We ran r2SCAN meta-GGA on trigonal TaTi₄Ge₃ (P-31m) and found that its net magnetic moment μ is 0.00 Bohr magnetons per atom.
We ran r²SCAN+U on orthorhombic Cr2Mo3O12 (Pbcn) and found that its net magnetic moment μ is 0.00 Bohr magnetons per atom.
When a neutral v(N) center in orthorhombic SrLiN (Pnma) (N-rich) is calculated with r2SCAN meta-GGA, the defect formation enthalpy ΔH_f is 2.41 eV.
When monoclinic NiCaSi₂O₆ (C2/c) is calculated with r²SCAN+U, the heat of formation is -2.88 eV per atom.
We ran r²SCAN+rVV10 on Sr3PtBi2 (Pnma) and found that its cell volume per atom is 32.8 Å³ per atom.
When a Pᵢ center in trigonal Ir₃Si₂ (P-3m1) is calculated with r2SCAN meta-GGA (remark: with one Si atom pushed out of its site), the V(host + one P atom) − V(host) is 8.0 Å^3.
We ran r2SCAN meta-GGA on tetragonal ZrKCs₂OF₅ (I4mm) and found that its heat of formation is -3.39 eV per atom.
We ran r2SCAN meta-GGA on cubic InCa (Pm-3m) and found that its net magnetic moment μ is 0.00 Bohr magnetons per atom.
When monoclinic BiLiBr₄ (P2/c) is calculated with r²SCAN+rVV10, the heat of formation is -1.10 eV per atom.
When trigonal ordered Zr₀.₅Ti₀.₅S₂ (P-3m1) is calculated with HSE06+D3, the net magnetic moment μ is 0.00 Bohr magnetons per atom.
When the (110) surface of Ca2Pd6Sb (Fm-3m) is calculated with r2SCAN meta-GGA, the surface energy σ is 1.10 J/m^2.
When orthorhombic CrTiO₄H (Pmc2₁) is calculated with r²SCAN+U, the bulk modulus is 133 GPa.
When tetragonal ordered Hg₀.₈Cd₀.₂Te (I-4m2) is calculated with r²SCAN+rVV10 (remark: 81% if the elements aren't told apart), the area fraction of the dominant facet family in the Wulff shape is 46 %.
When tetragonal Be₇CdAg₁₆Ge₈S₃₂ (I-4) is calculated with r²SCANh, the cell volume per atom is 20.1 Å³ per atom.
We ran r2SCAN meta-GGA on orthorhombic Nb₂TiZnPb₄O₁₂ (Pma2) (no spin) and found that its computed VBM–CBM gap is 1.79 eV.
When the cubic MoNaRb₂Cl₆(210) surface (Fm-3m) is calculated with r²SCAN+U+rVV10, the surface energy σ is 0.37 J/m^2.
When trigonal Co₆H (P-31m) is calculated with r2SCAN meta-GGA, the cell volume per atom is 9.4 Å³ per atom.
When an Alᵢ center in pseudowollastonite-type SrGeO₃ is calculated with r²SCAN, against HSE06's band edges, the depth of the deepest CTL from the closest band edge is 1.73 eV.
When CrFeCo4Al2 (R-3m) is calculated with r2SCAN meta-GGA, the crystal density is 7.27 g/cc, the formation energy with respect to competing phases is 41 meV/atom, the E_coh per atom is 4.57 eV per atom and the electronic density of states at the Fermi level N(E_F) is 0.39 per eV per atom.
When CaGe2B2O8 (P-1) is calculated with HSE06 hybrid DFT, the computed VBM–CBM gap is 5.72 eV.
We ran r²SCAN+rVV10 on ruarsite (RuAsS) (P2₁/c) and found that its computed minimum direct energy gap is 1.33 eV.
When monoclinic TaLi₃O₄ (P2/c) is calculated with r2SCAN meta-GGA, the bulk modulus is 101 GPa.
When trigonal Cu₂SrGeS₄ (P3₂21) is calculated with r2SCAN meta-GGA, the ε_elec from r2SCAN is 6.97.
When hexagonal Al₃NiTi₂ (P6₃/mmc) is calculated with r2SCAN meta-GGA, the r.m.s. velocity on the Fermi surface is 2.51 10⁵ m/s, the Drude plasma frequency for E ∥ a is 2.11 eV, the ħω_p,b is 2.11 eV and the plasma frequency ω_p along c is 3.07 eV.
When tetragonal TaSc₄N₅ (I4/m) is calculated with r2SCAN meta-GGA, the crystal density is 6.48 g/cc, the formation energy with respect to competing phases is 25 meV/atom, the E_coh per atom is 6.83 eV per atom and the electronic density of states at the Fermi level N(E_F) is 0.21 per eV per atom.
When monoclinic SnHgCu₂Te₂Se₂ (C2) is calculated with r2SCAN meta-GGA, the bulk modulus is 54 GPa.
We ran r2SCAN meta-GGA on hexagonal Ta₅Si₃O (P6₃/mcm) and found that its crystal density is 12.96 g/cc, its E_coh per atom is 7.13 eV per atom and its electronic density of states at the Fermi level N(E_F) is 0.366 per eV per atom.
When tetragonal Sn₄Ga₈CdMg₃N₁₆ (I-4m2) is calculated with r²SCANh, the heat of formation is -0.45 eV per atom.
When monoclinic CdAg₂GeTe₂Se₂ (C2) is calculated with r2SCAN meta-GGA, the heat of formation is -0.29 eV per atom.
When rhombohedral AlZn₃Zr₂ (R-3m) is calculated with r²SCAN+rVV10, the largest atomic magnetic moment is 0.53 μB, the J_s is 0.00 T, the abs((N_↑ − N_↓)/(N_↑ + N_↓)) at E_F is 0.00 % and the energy of the lowest non-ferromagnetic order relative to the ferromagnetic state is -5 meV per magnetic atom.
When CaAl2As2O7 (R32) is calculated with G0W0@r²SCAN (with r²SCAN's spin-orbit coupling added), the computed minimum direct band gap (G0W0+SOC) is 7.09 eV and the computed G₀W₀+SOC gap difference E_g(direct) − E_g(fundamental) is 0.07 eV.
We ran r2SCAN meta-GGA on monoclinic Mg₂K₂O₃ (P2₁/c) and found that its computed VBM–CBM gap is 3.72 eV.